{"formula": "iron aluminum boride Fe2AlB2", "sg": "Cmmm", "case": "substitutional C on the B site (CB), x_C = 25%", "xc": "PBE", "a [Å]": 2.857, "lattice constant b [Å]": 11.02, "unit-cell parameter c [Å]": 2.881, "average distance from the dopant site to its 2 nearest neighbors [Å]": 1.649, "volumetric strain based on volume per atom [%]": -1.032}